KNaZnSe2, (001)-cut slab, approximately 8 Å thick, indexed in the ordered unit cell, with S on the outermost Se sites by DFT-HSE06 => computed band gap E_g 3.07 eV
(110)-oriented Zr4Co surface (Ibam), 10.9 Å slab by DFT-r2SCAN => electron work function 3.13 eV